Calculated properties

We ran optPBE-vdW on YNi₂Al₂ in I4/mmm, no. 139 (remark: doubtful: it includes the strain energy of another functional's geometry) and found that its E_form is -0.62 eV atom⁻¹. We ran mBEEF on ZrICl in C2/m, no. 12 (remark: doubtful: it includes the strain energy of another functional's geometry) and found that its E_form is -1.44 eV atom⁻¹. We ran mBEEF on Gd2S3-type scandium oxide (remark: doubtful: it includes the strain energy of another functional's geometry) and found that its E_form is -3.68 eV atom⁻¹. Measurements on Sc2O3 (C-type (bcc), Ia-3) find a formation enthalpy of -1909 kJ/mol (298.15 K). We ran LDA on Zn₂Ge₂P₃As in C2, no. 5 and found that its E_form is -0.19 eV atom⁻¹. We ran rVV10 on NbTi₂Se₆ in C2/m, no. 12 and found that its E_form is -0.96 eV atom⁻¹. We ran LAK on Pb₂Bi₂S₅ in P3̄m1, no. 164 (remark: doubtful: it includes the strain energy of another functional's geometry) and found that its E_form is -0.53 eV atom⁻¹. When Ag₇PdAl in Imm2, no. 44 is calculated with PBEsol, the E_form is -0.09 eV atom⁻¹. We ran r2SCAN on Cu₂SbTe₃ in Cc, no. 9 and found that its E_form is -0.04 eV atom⁻¹. When VCr₂ in I4/mmm, no. 139 is calculated with LDA (remark: doubtful: it includes the strain energy of another functional's geometry), the E_form is -0.08 eV atom⁻¹. We ran vdW-DF3-opt2 on Hf₂RuRh in P4/mmm, no. 123 and found that its E_form is -0.83 eV atom⁻¹. We ran HSE06 on AgNbS3 in Cmcm (remark: doubtful: it includes the strain energy of another functional's geometry) and found that its E_form is -0.75 eV atom⁻¹. When AlTaO4 in P2/c is calculated with r2SCAN, the E_form is -3.24 eV atom⁻¹. We ran N12 on Cs2Zn7CdP2As4 in Fmm2 and found that its E_form is -0.25 eV atom⁻¹. We ran rVV10 on Nb₃Ga₂C in P4₁32, no. 213 and found that its E_form is -0.40 eV atom⁻¹. When CaScMg₄Cu₄ in P1̄, no. 2 is calculated with MACE-MPA-0 (machine-learned potential), the E_form is -0.07 eV atom⁻¹. When In2Sb4Te9 in Cm is calculated with r2SCAN+D4 (remark: doubtful: it includes the strain energy of another functional's geometry), the E_form is -0.22 eV atom⁻¹. We ran MS-PBEl on La₃RhZn₃Ge₂ in P6̄2m, no. 189 (remark: doubtful: it includes the strain energy of another functional's geometry) and found that its E_form is -0.69 eV atom⁻¹. We ran SevenNet-0 (machine-learned potential) on Rh₃Ru₅ in P2/m, no. 10 and found that its E_form is 0.04 eV atom⁻¹. We ran r2SCAN+SOC on Ti4TaAl5 in P2/m and found that its E_form is -0.43 eV atom⁻¹. We ran LDA on InAl6Sb7 in R3m (remark: doubtful: it includes the strain energy of another functional's geometry) and found that its E_form is -0.13 eV atom⁻¹. We ran LDA on CaTl₂Br₄ in C2/m, no. 12 (remark: doubtful: it includes the strain energy of another functional's geometry) and found that its E_form is -1.59 eV atom⁻¹. We ran PBEsol on NaLi₂WO₃F₃ in R3, no. 146 and found that its E_form is -2.58 eV atom⁻¹. When YAuSi in P6₃mc, no. 186 is calculated with r2SCAN+D3(BJ)-ATM+SOC (remark: doubtful), the E_form is -0.98 eV atom⁻¹. We ran MS0 on Mg2HgSe3 in Cc (remark: doubtful: it includes the strain energy of another functional's geometry) and found that its E_form is -1.00 eV atom⁻¹.